Computed values

HfCr2AlC2 (P6_3/mmc) was studied in DFT (r2SCAN), where its formation energy equals -0.41 eV/atom. Ag2InAsSe4 (I-4) was studied in hybrid DFT (HSE06), where its formation energy equals -0.25 eV/atom. BaLa2SnO6 (R-3) was studied in DFT (r2SCAN), where its formation energy equals -2.99 eV/atom. Zn8Se5STe2 (F222) was studied in DFT (r2SCAN), where its formation energy equals -0.44 eV/atom. Within rVV10, NbSnPt2S8 (C2/m) is found to have a formation energy of -0.62 eV/atom. Sc2GeTe (P3m1) was studied in MACE-MPA-0 (machine-learned potential), where its formation energy equals -0.93 eV/atom. Within MACE-MPA-0 (machine-learned potential), ZrW3CrN5 (R3m) is found to have a formation energy of -0.41 eV/atom. Within PET-OMat-S (machine-learned potential), Ca2GeP2 (Cmc2_1) is found to have a formation energy of -0.81 eV/atom. Ti5S2Se8 (C2/m) was studied in r2SCAN+rVV10, where its formation energy equals -1.36 eV/atom. Within DFT-PBEsol, ScTi2Cr3 (P4/mmm) (remark: not the ground state) is found to have a formation energy of 0.22 eV/atom. Nb3MnSi2Sn2 (P-6m2) was studied in hybrid DFT (HSE06), where its formation energy equals -0.14 eV/atom. Cu2Se3 (Immm) was studied in AM05 (remark: doubtful: it includes the strain energy of another functional's geometry), where its formation energy equals 0.06 eV/atom. Hf2CrAg (P4/mmm) was studied in revTPSS, where its formation energy equals 0.01 eV/atom. Sn3Sc2Se3Te3 (C2/m) was studied in DFT-PBEsol, where its formation energy equals -0.73 eV/atom. Within DFT (r2SCAN), Ga5P4As (R-3m) is found to have a formation energy of -0.04 eV/atom. NiMo (Pm-3m) was studied in DFT-PBEsol, where its formation energy equals 0.27 eV/atom.